Calculated properties

We ran DFT (r2SCAN) on Sr2Zn3Al (P-6m2) and found that its ΔEf is -0.25 eV per atom. We ran r2SCAN+SOC on V3WGa2C2 (P3m1) and found that its ΔEf is -0.46 eV per atom. When cubic GeTi (P213) is calculated with r2SCAN-L, the ΔEf is -0.41 eV per atom. We ran DFT-PBEsol on monoclinic AgAl2PdTa2 (C2/m) and found that its ΔEf is -0.24 eV per atom.